Computed values

[the study of a defect (r²SCAN, against HSE06's band edges)] LiMg15Al2Te18 [P-1, triclinic], Na_Mg: impurity formation energy for a Fermi level at the center of the band gap = 0.61 eV
[the study of a defect (r²SCAN+rVV10, against HSE06's band edges, with one trapped carrier's self-interaction removed)] BiAsO3 [P21/c], Ge on As's site: impurity formation energy for a Fermi level at the center of the band gap = 1.20 eV
[the study of a defect (r²SCAN, against HSE06's band edges, with one trapped carrier's self-interaction removed)] ScAlTiO5 [Pnma, orthorhombic], Be_Al: impurity formation energy for a Fermi level at the center of the band gap = 2.03 eV
[the study of a defect (r²SCAN, against HSE06's band edges, with one trapped carrier's self-interaction removed)] Ta2O5 [Pmmn, orthorhombic], Zr_Ta: impurity formation energy for a Fermi level at the center of the band gap = 0.80 eV
[the study of a defect (r²SCAN+rVV10, against HSE06's band edges, with one trapped carrier's self-interaction removed)] Ba9La2S12 [C2/m, monoclinic], K_Ba: impurity formation energy for a Fermi level at the center of the band gap = 0.27 eV
[the study of a defect (r²SCAN+rVV10, against HSE06's band edges, with one trapped carrier's self-interaction removed)] CsSbS2 [C2/c], Sn on Sb's site: impurity formation energy for a Fermi level at the center of the band gap = 0.61 eV
[the study of a defect (r²SCAN, against HSE06's band edges)] Pr6Dy9H4O15F11 [Amm2], Ca on Dy's site: impurity formation energy for a Fermi level at the center of the band gap = 0.09 eV
[the study of a defect (r²SCAN+rVV10, against HSE06's band edges)] Cu2Zn2Ge3I12 [P-1], Ga on Ge's site: impurity formation energy for a Fermi level at the center of the band gap = 0.78 eV
[the study of a defect (r²SCAN, against HSE06's band edges, with one trapped carrier's self-interaction removed)] Sr12Ga4Al10O32Te [I-4], Na on Sr's site: impurity formation energy for a Fermi level at the center of the band gap = 0.29 eV
[the study of a defect (r²SCAN, against HSE06's band edges)] Cs3Ta2As4O12Cl [P2_1/m, monoclinic], Ge_As: impurity formation energy for a Fermi level at the center of the band gap = 1.32 eV
[the study of a defect (r²SCAN, against HSE06's band edges, with one trapped carrier's self-interaction removed)] CsRbInGaO4 [I-4, tetragonal], Zn_Ga: impurity formation energy for a Fermi level at the center of the band gap = 0.66 eV
[the study of a defect (r²SCAN, against HSE06's band edges)] Sb2SiO5 [Cmc21], Sn on Sb's site: impurity formation energy for a Fermi level at the center of the band gap = 0.95 eV
[the study of a defect (r²SCAN+rVV10, against HSE06's band edges)] LiTeO3 [R3, rhombohedral], Sb_Te: impurity formation energy for a Fermi level at the center of the band gap = 0.22 eV
[the study of a defect (r²SCAN+rVV10, against HSE06's band edges, with one trapped carrier's self-interaction removed)] Sn(SeO3)2 [Pa-3, cubic], As_Se: impurity formation energy for a Fermi level at the center of the band gap = 0.86 eV
[the study of a defect (r²SCAN, against HSE06's band edges)] Ba3La4O9 [R3, rhombohedral], Ca_La: impurity formation energy for a Fermi level at the center of the band gap = -0.41 eV
[the study of a defect (r²SCAN, against HSE06's band edges, with one trapped carrier's self-interaction removed)] AgZn3GaS5 [P1, triclinic], Li_Zn: impurity formation energy for a Fermi level at the center of the band gap = -0.17 eV
[the study of a defect (r²SCAN, against HSE06's band edges, with one trapped carrier's self-interaction removed)] CsSbSe2 [P2_1/c, monoclinic], Sn_Sb: impurity formation energy for a Fermi level at the center of the band gap = 0.45 eV
[the study of a defect (r²SCAN+rVV10, against HSE06's band edges)] Sc2Ge3Br12 [Pm], Ga on Ge's site: impurity formation energy for a Fermi level at the center of the band gap = 0.92 eV
[the study of a defect (r²SCAN, against HSE06's band edges, with one trapped carrier's self-interaction removed)] CsAlSi4Te10 [I-4, tetragonal], B_Si: impurity formation energy for a Fermi level at the center of the band gap = 0.82 eV